DFT results

| formula | space group | system | theory | electron affinity [eV] |
|---|---|---|---|---|
| monoclinic chromium phosphorus tetrasulfide | C2/m | nanosheet, number of layers: 1 | LDA | 5.10 |
| barium dichloride | - | slab cut parallel to the (001) plane, ~9 Å thick, outermost Cl replaced by F | LDA | 1.55 |